First-principles data

At the r2SCAN+rVV10 level, initially bare Si(111), with adatoms and rest atoms (2×2), after adsorbing 5.9 HBr per nm² (1.53 nm² cell) (remark: a rebuilt layer, which a real surface needn't reach; from a provisional projection) shows a mean ICOHP of the intact Si–Si back bonds before modification, for surface Si bonded to 1 H of the added atoms of -5.18 eV and a mean ICOHP of the intact Si–Si back bonds after modification, for surface Si bonded to 1 added H of -5.55 eV.